Calculated properties

- Zn₂SSe in #160, under biaxial strain of +1% in the (0001) plane: r2SCAN strain normal to the (0001) plane -0.611 %
- 3R-molybdenum disulfide, under biaxial strain of -2.4% in the (0001) plane: rev-vdW-DF2 strain normal to the (0001) plane 1.523 %
- 3R-tungsten disulfide in #160, under biaxial strain of +1.5% in the (0001) plane: r²SCAN+D3(BJ) strain normal to the (0001) plane -0.758 %
- CsNaMoCl₆ (cesium sodium molybdenum chloride) in #149, under biaxial strain of +2.4% in the (0001) plane: r2SCAN strain normal to the (0001) plane -2.700 %